Simulation summary

| Crystal | Case | Functional | Remark | Result |
|---|---|---|---|---|
| a free-standing (001) film of 6 cation layers cut from tetragonal (P42/nmc) Hf0.5Zr0.5O2 | indexed on a 3.6 × 3.6 × 5.2 Å cell, Hf and Zr in alternate planes, with 1 × (3 O replaced by 2 N) on each face per 26 Å² cell | PBEsol on r²SCAN+rVV10 geometries | not checked against measurements; the film left that phase as it relaxed, and what it became depends on the search | surface excess energy per unit area, averaged over the top and bottom surfaces and referenced to the crystal and free NH₃ and H₂O at 0 K 4.314 J m-2; E_rel w.r.t. bulk monoclinic P21/c, NH₃(g) and H₂O(g) at 0 K 1257.1 meV per cation; reaction energy per 3 O replaced by 2 N in the bare film, consuming NH₃ and releasing H₂O (negative if favorable) 4.671 eV; abs. face-to-face vacuum-level offset 0.00 eV |
| freestanding (111)-oriented HfO₂ thin film 5 cation layers thick, cut from the ferroelectric orthorhombic Pca2_1 phase | polar axis along c, 3 HCl adsorbed on each surface per 45 Å² cell | PBEsol on r²SCAN+rVV10 geometries | not checked against measurements; includes the effect of the field from its faces' net charge | surface excess energy per unit area relative to the parent crystal and gaseous HCl at 0 K, averaged over both sides 0.035 J m-2; energy above the monoclinic bulk (space group P21/c), with HCl referenced to the free molecule at 0 K 69.7 meV per cation; average adsorption energy E_ads per HCl molecule, referenced to the clean slab (negative if favourable) -1.296 eV |
| a free-standing (011) film of 8 cation layers cut from polar orthorhombic (Pca21) ZrO2 | polar axis c, with 2 × (OH⁻ added on the positive face and H⁺ added on the negative face) per 38 Å² cell | r²SCAN on r²SCAN+rVV10 geometries | not checked against measurements; includes the effect of the field from its faces' net charge | surface excess energy per unit area relative to the parent crystal and gaseous H₂O at 0 K, averaged over both sides 0.977 J m-2; energy above the monoclinic bulk (space group P21/c), with H₂O referenced to the free molecule at 0 K 338.5 meV per cation |